Calculations on an O atom (bonded to 1 In, 1 Ga and 1 Zn; 3.05 Å from the defect) at interstitial H (charge -1; as H on metal; nearest metals In at 1.9 Å, In at 2.3 Å, Ga at 3.2 Å, In at 3.2 Å and In at 3.3 Å) in low-density a-InGaZnO4 model with ρ = 5.53 g·cm⁻³ with HSE06 on r2SCAN geometries (remark: such values missed their lab check; a learned potential made the glass; usually not the lowest form at this charge) yield a quadrupole coupling C_Q of ¹⁷O of 5.42 MHz.